Computed values

Within r2SCAN shifted to the HSE06 gap, Ca2SiO4 (P21/m) is found to have a refractive index n (λ → ∞) of 1.70, a clamped-ion dielectric permittivity ε(∞) of 2.88, a real refractive index (589 nm) of 1.71, a long-wavelength birefringence of 0.029, a birefringence Δn at 589 nm of 0.029 and a ν_d of 58. Experiment gives Ca2SiO4 (larnite, P21/c) a size of the birefringence of 0.023 (at 589 nm). Experiment gives Ca2SiO4 (β (larnite), P21/c) a refractive index of 1.715 (at 589 nm).
LiPuI3 (P21/m, no. 11) was studied in r2SCAN+rVV10 shifted to the HSE06 gap, where its refractive index n (λ → ∞) equals 3.16, its clamped-ion dielectric permittivity ε(∞) equals 9.97, its real refractive index (589 nm) equals 1.99, its long-wavelength birefringence equals 1.971, its birefringence Δn at 589 nm equals 0.314 and its optical absorption edge at 1 μm⁻¹ (direct transitions only) equals 0.47 eV.
SrAsS3 (P1, no. 1) was studied in r2SCAN+rVV10 shifted to the HSE06 gap, where its refractive index n (λ → ∞) equals 2.27, its clamped-ion dielectric permittivity ε(∞) equals 5.13, its real refractive index (589 nm) equals 2.42, its long-wavelength birefringence equals 0.187, its birefringence Δn at 589 nm equals 0.243 and its optical absorption edge at 1 μm⁻¹ (direct transitions only) equals 2.64 eV.
Cs2LiCrI6 (P-3m1, no. 164) was studied in r2SCAN+U+rVV10 shifted to the HSE06 gap, where its refractive index n (λ → ∞) equals 2.08, its clamped-ion dielectric permittivity ε(∞) equals 4.34, its real refractive index (589 nm) equals 2.36, its long-wavelength birefringence equals 0.037, its birefringence Δn at 589 nm equals 0.147 and its optical absorption edge at 1 μm⁻¹ (direct transitions only) equals 2.25 eV.
SrWN3 (C2/m, no. 12) was studied in r2SCAN shifted to the HSE06 gap, where its refractive index n (λ → ∞) equals 2.58, its clamped-ion dielectric permittivity ε(∞) equals 6.67, its real refractive index (589 nm) equals 2.96, its long-wavelength birefringence equals 0.440, its birefringence Δn at 589 nm equals 0.984 and its optical absorption edge at 1 μm⁻¹ (direct transitions only) equals 2.30 eV.
Within r2SCAN+rVV10 shifted to the HSE06 gap, PtOF2 (Pca21, no. 29) is found to have a refractive index n (λ → ∞) of 2.32, a clamped-ion dielectric permittivity ε(∞) of 5.40, a real refractive index (589 nm) of 2.47, a long-wavelength birefringence of 0.092, a birefringence Δn at 589 nm of 0.150 and an optical absorption edge at 1 μm⁻¹ (direct transitions only) of 2.64 eV.
Cs2Hg2UBr6 (C2/m) was studied in r2SCAN+rVV10 shifted to the HSE06 gap, where its refractive index n (λ → ∞) equals 1.88, its clamped-ion dielectric permittivity ε(∞) equals 3.54, its real refractive index (589 nm) equals 1.94, its long-wavelength birefringence equals 0.053, its birefringence Δn at 589 nm equals 0.066 and its optical absorption edge at 1 μm⁻¹ (direct transitions only) equals 3.25 eV.
Na2Ga2Te3S (C2) was studied in r2SCAN+rVV10 shifted to the HSE06 gap, where its refractive index n (λ → ∞) equals 2.47, its clamped-ion dielectric permittivity ε(∞) equals 6.09, its real refractive index (589 nm) equals 2.70, its long-wavelength birefringence equals 0.143, its birefringence Δn at 589 nm equals 0.168 and its optical absorption edge at 1 μm⁻¹ (direct transitions only) equals 2.76 eV.
K2CaZrSe4 (P2/m, no. 10) was studied in r2SCAN+rVV10 shifted to the HSE06 gap, where its refractive index n (λ → ∞) equals 2.44, its clamped-ion dielectric permittivity ε(∞) equals 5.93, its real refractive index (589 nm) equals 2.70, its long-wavelength birefringence equals 0.221, its birefringence Δn at 589 nm equals 0.356 and its optical absorption edge at 1 μm⁻¹ (direct transitions only) equals 1.74 eV.
Bi2TeSeCl2 (P3m1) was studied in r2SCAN shifted to the HSE06 gap + spin-orbit coupling, where its refractive index n (λ → ∞) equals 3.13, its clamped-ion dielectric permittivity ε(∞) equals 9.82, its real refractive index (589 nm) equals 3.51, its long-wavelength birefringence equals 0.526, its birefringence Δn at 589 nm equals 0.617 and its optical absorption edge at 1 μm⁻¹ (direct transitions only) equals 0.84 eV.
Within r2SCAN shifted to the HSE06 gap, Sr4N2IF (R-3m) is found to have a refractive index n (λ → ∞) of 2.16, a clamped-ion dielectric permittivity ε(∞) of 4.66, a real refractive index (589 nm) of 2.30, a long-wavelength birefringence of 0.046, a birefringence Δn at 589 nm of 0.045 and an optical absorption edge at 1 μm⁻¹ (direct transitions only) of 2.72 eV.
Within r2SCAN shifted to the HSE06 gap, AcWN3 (R3c, no. 161) is found to have a refractive index n (λ → ∞) of 3.12, a clamped-ion dielectric permittivity ε(∞) of 9.75, a real refractive index (589 nm) of 3.51, a long-wavelength birefringence of 0.332, a birefringence Δn at 589 nm of 0.457 and an optical absorption edge at 1 μm⁻¹ (direct transitions only) of 2.62 eV.